DFT results

Crystal, Case, Theory, Remark, Log10 of the desorption rate constant in s⁻¹ (200 °C), Log10 of the desorption rate constant in s⁻¹ (300 °C), Log10 of the desorption rate constant in s⁻¹ (400 °C)
MoOBr on the (321) surface of molybdenum, -, detailed balance with unit sticking on optB88-vdW//rev-vdW-DF2, "the same calculation in rev-vdW-DF2 missed its lab check on binding energies; some starts fell apart, so it may be short-lived", -54.3, -41.6, -32.7
CH2CHI adsorbed on Rh(111), -, detailed balance with unit sticking on rev-vdW-DF2, "this method missed its lab check on binding energies; some starts fell apart, so it may be short-lived", -5.0, -1.1, 1.5
SiF₃CH₃(ads) on hex. MoSi₂(101̄1) (Si-term.), -, detailed balance with unit sticking on r²SCAN+rVV10//rev-vdW-DF2, the same calculation in rev-vdW-DF2 missed its lab check on binding energies, 12.3, 12.8, 13.0
PhEt adsorbed on Ru(10-11), PhEt: ethylbenzene, detailed balance with unit sticking on optB88-vdW//rev-vdW-DF2, the same calculation in rev-vdW-DF2 missed its lab check on binding energies, -8.8, -4.0, -0.6